First-principles data

| Crystal | Theory | Remark | Activation enthalpy at 298 K (from separated reactants, singlet path) [kJ/mol] |
|---|---|---|---|
| gas-phase proton-transfer reaction Sn(NH₂)Cl₃ + NH₃ → Sn(NH₂)₂Cl₂ + HCl | CCSD(T)//ωB97X-D3(BJ) | the same calculation in ωB97M-V missed its lab check on activation energies; the saddle lies below the separated products; its basis overbinds saddles with such heavy atoms, so the barrier is probably too low | 41.2 |